Simulation summary

B31 NiSi, Ni-vacancy-assisted migration of Ni-site Al, path: the lowest for long-range travel along one line
functional: PBEsol
remark: a rival form or path lies close; it may have changed its form; not checked against measurements
diffusion barrier at -2% equibiaxial strain in the (001) plane: 2.736 eV